Computed values

GaF3(01-12) carrying one additional GaF3 formula unit, added Ga atom (originally bonded to 6 F) carrying 2 PMe3, 2.01 nm² surface cell by r2SCAN+rVV10 (remark: a state may be metastable) -> Bader partial charge on the gallium atom 1.66 e, overall QTAIM (Bader) charge of the ligands 0.85 e, outward movement of the Ga atom 1.01 Å, length of the shortest bond between Ga and a surface atom 1.95 Å, number of unbroken bonds between the Ga atom and the surface 2